Computed values

At the HSE06 level, monoclinic In3GaAl4SbAs7 (No. 6) (+3.6% (100) biaxial strain, out-of-plane dimension fixed) shows an avg. NN distance rNN of 2.564 Å, a shortest As–neighbor distance in the first coordination shell of 2.483 Å and a maximum first-shell bond length around arsenic of 2.694 Å.
At the r2SCAN level, orthorhombic Ru5Al2In (No. 65) (lattice parameters set to Ni5Al2In values) shows an avg. NN distance rNN of 2.522 Å and a mean distance between the ruthenium site and the 12 closest atoms of 2.588 Å.
According to HSE06+D3, monoclinic In3GaTeSe2S (No. 10) (shear strain of +2.25% between the [100] and [010] directions) has an avg. NN distance rNN of 2.565 Å, a shortest S–neighbor distance in the first coordination shell of 2.416 Å and a maximum first-shell bond length around sulfur of 2.578 Å.
At the r2SCAN+rVV10 level, triclinic C16Co2F24Se8 (No. 2) (lattice parameters set to C16Co2F24S8 values) shows an avg. NN distance rNN of 1.462 Å and a Se-site bond distance averaged over the first neighbor shell of 1.859 Å.
According to PBEsol, orthorhombic RuIr2Co (No. 47) (↑↑↓ spin order) has an avg. NN distance rNN of 2.601 Å.
According to r2SCAN+rVV10, trigonal ZnNi2Br6 (No. 162) (lattice parameters set to CdNi2Br6 values) has an avg. NN distance rNN of 2.576 Å and a mean distance between the zinc site and the 6 closest atoms of 2.628 Å.
According to r2SCAN, Hg4ZnSe2Te3 (R3m) (+3% shear strain between [0001] and [1-100]) has an avg. NN distance rNN of 2.715 Å, a shortest Hg–neighbor distance in the first coordination shell of 2.660 Å and a maximum first-shell bond length around mercury of 2.814 Å.
At the r2SCAN level, WTi2Mo2C5 (R3m) (-3.6% biaxial strain in the (0001) plane, other dimensions held) shows an avg. NN distance rNN of 2.117 Å, a shortest W–neighbor distance in the first coordination shell of 2.119 Å and a maximum first-shell bond length around tungsten of 2.138 Å.
According to r2SCAN, tetragonal Ti2Cu3 (No. 129) (shear strain of +2.25% between the [100] and [001] directions) has an avg. NN distance rNN of 2.549 Å, a shortest Cu–neighbor distance in the first coordination shell of 2.510 Å and a maximum first-shell bond length around copper of 3.118 Å.
At the r2SCAN+D3(BJ) level, Ti3STe5 (P3m1) (+3% biaxial strain in the (0001) plane, other dimensions held) shows an avg. NN distance rNN of 2.711 Å, a shortest Te–neighbor distance in the first coordination shell of 2.773 Å and a maximum first-shell bond length around tellurium of 2.836 Å.
According to r2SCAN, Sr4P2ClI (R-3m) (on the lattice of Ca4P2ClI) has an avg. NN distance rNN of 2.962 Å and a Sr-site bond distance averaged over the first neighbor shell of 2.938 Å.
According to r2SCAN, orthorhombic Hg6ZnCd5Se4Te8 (No. 42) (shear strain of +1.2% between the [100] and [010] directions) has an avg. NN distance rNN of 2.732 Å, a shortest Hg–neighbor distance in the first coordination shell of 2.708 Å and a maximum first-shell bond length around mercury of 2.837 Å.